Simulation summary

SevenNet-0 (machine-learned potential) run on Al2InGaP3As in Cm, Zn substituting for Al (next to 2 As and 2 P), 1 in 12 finished: ΔE_sub = 0.82 eV
PET-OMat-S (machine-learned potential) run on InAl2As3 in P3m1, Zn substituting for Al (site 2 of 2), 1 in 8 finished: ΔE_sub = 0.79 eV